Computed values

- clean Ir(111), surface Ir atom (bonded to 9 Ir, and to Hf of the adsorbate; level with the adsorbate-free surface's top heavy atom; one of 2 alike) beside the adsorbed product of the step HfCl4 → HfCl3* + Cl*, surface concentration Γ = 0.98 nm⁻²: RPBE ΔSCF on r2SCAN+rVV10 geometries (remark: its lab check passed, but had no case like this; the product may have lower forms) Ir 4f7/2 core-level binding energy (CLBE, Fermi-level reference, aligned to one measured peak) 60.27 eV, E$_B$(Ir 4f7/2) − E$_B$(substrate Ir 4f7/2) -0.54 eV